Simulation summary

crystal	space group	system	theory	remark	result
In4AlP5	I-4m2	(100) surface, 4.1 Å film	DFT-HSE06	-	E$_{vac}$ − E$_{CBM}$ 3.4 eV
alpha-RbN$_3$	-	substitutional Ra on the Rb site, site fraction 1/8	DFT-HSE06	doubtful: it includes the strain energy of another functional's geometry	substitutional energy 1.2 eV
BrCl	Cmcm	neutral Cl-on-Br antisite, 32-atom cell	SOGGA11	-	calculated largest E$_g$ near the Fermi energy 1.851 eV; calculated highest occupied to lowest unoccupied eigenvalue gap 1.851 eV
monoclinic Au3 Pt1	C2/m	neutral vacancy on the Pt sublattice, 32 atoms per supercell	DFT-PBEsol	-	electronic density of states near the Fermi level (within about 0.4 eV) 0.333 states/eV per atom
orthorhombic Ir1 Mg1 P1	Pnma	-	DFT-PBEsol	-	bulk modulus B$_0$ 158 GPa
Ge5Si2C	Pm	As substituting for Ge (site 3 of 5), 1 in 20	DFT-PBEsol	doubtful: a missing or small moment may come from starting with too little spin, or none	substitutional energy 0.4 eV
Fe6BGe2	P-62m	neutral Ge vacancy, 27-atom cell	vdW-DF-cx	-	electronic density of states near the Fermi level (within about 0.4 eV) 0.761 states/eV per atom; spin polarization near the Fermi level -31.58 %; total spin magnetic moment of the cell 37.15 μ_B; largest local spin magnetic moment μ$_{spin}$ 2.322 μ_B
BaPd4Ge4	I4/m	(001) surface, 7.2 Å film	DFT-r2SCAN	-	average nearest-neighbor distance 2.554 Å; extent of the slab's atomic coordinates along the surface normal 5.183 Å; shortest interatomic distance 2.412 Å